Simulation summary

Formula; Case; Method; Remark; Shortest Ir-Ir bond distance [Å]; Longest Ir–Ir bond length [Å]; Ir–S bond length to the adsorbate [Å]
Ir(111)-(2×2)-O (θ = 1/4, fcc sites); "surface Ir atom (bonded to 9 Ir, and to S of the adsorbate; 1.0 Å below the adsorbate-free surface's top heavy atom) beside intact adsorbed SOCl2, surface concentration Γ = 0.98 nm⁻²"; r2SCAN+rVV10; at best metastable, as a reacted form is lower; 2.73; 2.86; 2.18